Calculated properties

Calculations on ordered Cs₂NaYOF₅(010) surface (space group Fmmm) with r2SCAN+rVV10 yield an IP of 3.1 eV. With r2SCAN+rVV10, we obtain for lead silicofluoride(102̄) surface (space group P1̄) an IP of 9.4 eV. Calculations on Sc₂InS₄(201) surface (space group C2/m) with r2SCAN yield an IP of 6.4 eV. With r2SCAN, we obtain for IrBO₃(101̄4) surface (space group R3̄c) an IP of 5.7 eV. With PBEsol, we obtain for BeAl₂Se₄(111) surface (space group Fd3̄m) an IP of 5.2 eV. Calculations on KZnInAs₂(100) surface (space group Pnma) with r2SCAN+rVV10 yield an IP of 3.4 eV. Calculations on ZnAlNOF₆(001) surface (space group C2/m) with r2SCAN+rVV10 yield an IP of 7.6 eV. Calculations on the (100) surface of K2PrSbS4 (space group P2/c) with r2SCAN+rVV10 (remark: 4f levels left out) yield an IP of 5.7 eV. With r2SCAN, we obtain for Ca₂GaAlO₅(010) surface (space group Ima2) an IP of 6.2 eV. Calculations on Y₃Mg₃N₅(112̄2) surface (space group P6₃/mmc) with r2SCAN yield an IP of 3.4 eV. Calculations on Sr2PbO4-type manganese(II) orthogermanate(111) surface with r2SCAN+U yield an IP of 4.8 eV. With r2SCAN+rVV10, we obtain for rubidium germyl(112̄0) surface (space group R3m) an IP of 4.4 eV.